{"formula": "Al3PdSc4", "sg": "P4/mmm", "xc": "r²SCAN", "product of resistivity and electron mean free path along the least favourable axis [×10⁻¹⁶ Ω m²]": 37.4}